First-principles data

Within r²SCAN, a (10-11)-oriented surface of rhombohedral F6InP in R-3m (remark: perhaps lowered by a distortion) is found to have an E_surf of 0.11 J/m2.
Within r²SCAN, a (111)-oriented surface of orthorhombic CuPdY in Pmma is found to have an E_surf of 1.09 J/m2.
A (211)-oriented surface of cubic Ag3Te4Zr in P-43m was studied in r2SCAN+rVV10, where its E_surf equals 0.52 J/m2.
A (111)-oriented surface of cubic F4Si in I-43m was studied in r2SCAN+rVV10, where its E_surf equals 0.13 J/m2.